Computed values

| crystal | theory | remark | formation energy from the elements [eV/atom] |
|---|---|---|---|
| ThCr2Si2-type SrCo2Si2 | r2SCAN-L | doubtful: it includes the strain energy of another functional's geometry | -0.49 |